With hybrid DFT (HSE06), we obtain for the (001) facet of tetragonal GaCd2AgS4 (I-42m) (top layer a half layer of Cd, then 2 S, from the bulk band edges) an E_vac − E_VBM of 6.03 eV.
Calculations on a configurationally random alloy of SrBaTi6O13 (C2/m) with r2SCAN+U yield a ΔEf of -3.34 eV per atom.
With DD-RSH-CAM, we obtain for a zinc atom occupying a lithium lattice site (ZnLi) in monoclinic Li4SeO5 (C2/c) (site 8f at 0.2 0.34 0.15) a (+/-) CTL above the VBM of 5.38 eV and a (+/-) CTL below the CBM of 2.11 eV.
With DFT (r2SCAN), we obtain for the (010) surface of Ag2SnGeS4 (Pmn21) (ending in 2 S over 2 Ag, from the bulk band edges) a CBM depth below vacuum of 3.91 eV.
With hybrid DFT (HSE06), we obtain for a niobium atom occupying a tungsten lattice site (NbW) in rhombohedral WMg3O6 (R-3) (site 3a at 0 0 0) a (+/-) CTL above the VBM of 0.89 eV and a (+/-) CTL below the CBM of 3.92 eV.
With DFT (r2SCAN), we obtain for the (100) facet of monoclinic In2CuBa8 (C2/m) (top layer Ba, then Ba and In) a work function Φ of 2.24 eV.
With r2SCAN with HSE06 band edges, we obtain for the hydrogen interstitial (H_{i}) in triclinic TiZrCa2Si2O10 (P-1) (in the growth that favours it most) (remark: further charges may be stable) a defect formation energy of the +1 charge state for EF at the valence band edge of -2.60 eV, a defect formation energy of the 0 charge state for EF at the valence band edge of 1.18 eV and a defect formation energy of the -1 charge state for EF at the valence band edge of 6.70 eV.
Calculations on a dilute Si solute in Pd8Te (I4/mmm) with DFT (r2SCAN) (remark: it replaces Te) yield a solution energy at the solubility limit of 0.72 eV and a volume change ΔV of -4.6 Å³ per solute atom.
With hybrid DFT (HSE06), we obtain for C migration by the interstitial mechanism in GaP (F-43m) (zinc-blende, charge 0) a migration energy (Em) for three-dimensional transport of 0.92 eV.
With r2SCAN+rVV10, we obtain for a self-trapped electron polaron in trigonal CaBa2Te3 (P-3m1) (remark: no self-trapped carrier was found) a trapping energy E_trap of 0.00 eV.
With hybrid DFT (HSE06), we obtain for O vacancy in Cd2P6O17 (P21/c) (site 2a at 0 0 0) (remark: further charges may be stable; By its imaginary polar vibration the perfect crystal would distort at 0 K, and these numbers are for the undistorted form) a (2+/0) CTL above the VBM of 2.82 eV and a (2+/0) CTL below the CBM of 3.63 eV.
With r2SCAN with HSE06 band edges, we obtain for a phosphorus vacancy defect (VP) in chalcopyrite magnesium germanium phosphide (in the growth that favours it most) (remark: further charges may be stable) a midgap formation energy of 2.23 eV.
With hybrid DFT (HSE06), we obtain for F on S's site in orthorhombic PdS2 (Pbca) (remark: further charges may be stable) a (0/-) CTL above the VBM of 0.22 eV and a (0/-) CTL below the CBM of 0.64 eV.
With r2SCAN+rVV10, we obtain for the (100) facet of triclinic C10H18Cu2N4O10 (P-1) (top layer H (out of CuH2C), then H (out of HO2), N (out of NH), H (out of NH), 2 O (out of HO2), CuHC (out of CuH2C) and H) a specific surface energy of 0.34 J/m^2.
With r2SCAN+rVV10 with HSE06 band edges, we obtain for C on Bi's site in CaAgBi (P63mc) a (0/-) CTL above the VBM of 0.00 eV and a (0/-) CTL below the CBM of 0.12 eV.
With hybrid DFT (HSE06), we obtain for K migration by the interstitial mechanism in WSe2 (P63/mmc) (bulk 2H, charge +1) (remark: r2SCAN's barrier changed by -0.31 eV from the smaller supercell to the larger, so it may not be converged in the cell's size) an Em in the (0 0 1) plane of 1.44 eV.